Compound	Symmetry	System	Method	Remark	Result
m-hafnium(IV) oxide	-	pair made of a vacant O site and Ba substituting for Hf, ground-state structure at each charge state q	DD-r2SCAN	not checked against measurements	Ω_rel at q = 0 7.9 Å3; formation energy sensitivity to equibiaxial tensile strain in the (001) plane for the defect with charge 0, ∂E_form/∂ε -211 meV/%; strain coefficient of the formation energy for uniaxial stress along [100], tension positive, charge state q = 0 1 meV/%
4H-SiC	P63mc	vanadium (V, which isn't a vacancy) on Si's site next to a vacancy of Si, in its lowest form at each charge	DD-r2SCAN	the spin is unsure; not checked against measurements	relaxation volume ΔV_rel of the -2 charge state, Fermi energy at the valence band edge 4.8 Å3; defect relaxation volume in charge state -2 at EF = E_CBM 3.8 Å3; gradient of formation energy against tensile biaxial strain, (001) plane, charge -2, p-type limit (EF at VBM) -146 meV/%; strain derivative of the defect formation energy for uniaxial stress along [100] (tensile strain positive), charge state -2, EF at the VBM, minimum over defect orientations -80 meV/%; formation energy change per unit tensile strain under [100] uniaxial stress, highest value over orientations, q = -2, EF at the valence band maximum -31 meV/%
GaN (gallium mononitride)	-	pair made of a native Ga interstitial and As substituting for N, ground-state structure at each charge state q	DFT-r2SCAN	not checked against measurements	relaxation volume ΔV_rel of the +1 charge state, Fermi energy at the valence band edge 38.1 Å3; defect relaxation volume in charge state +1 at EF = E_CBM 43.8 Å3; gradient of formation energy against tensile biaxial strain, (001) plane, charge +1, p-type limit (EF at VBM) -782 meV/%; strain derivative of the defect formation energy for uniaxial stress along [100] (tensile strain positive), charge state +1, EF at the VBM, minimum over defect orientations -309 meV/%; formation energy change per unit tensile strain under [100] uniaxial stress, highest value over orientations, q = +1, EF at the valence band maximum -174 meV/%
θ-aluminum(III) oxide	C2/m	pair made of a vacant Al site and Ca substituting for Al, in the energetically most favorable arrangement on its migration route	DFT-PBEsol	depends on the cell's size; a rival form or path lies close; not checked against measurements	relaxation volume ΔV_rel of the -4 charge state, Fermi energy at the valence band edge 11.9 Å3; defect relaxation volume in charge state -4 at EF = E_CBM -16.9 Å3
alpha-quartz germanium(IV) oxide	-	interstitial As, in the energetically most favorable arrangement on its migration route	DFT-PBEsol	a rival form or path lies close; not checked against measurements	relaxation volume ΔV_rel of the -1 charge state, Fermi energy at the valence band edge 34.2 Å3; defect relaxation volume in charge state -1 at EF = E_CBM 29.2 Å3